{"formula": "CsHgClF2", "sg": "I4/mcm, #140", "xc": "r²SCAN", "volume [Å³/atom]": 24}
{"formula": "NaBeCl3", "sg": "C2/m", "xc": "r²SCAN0", "enthalpy of formation [eV per atom]": -1.8}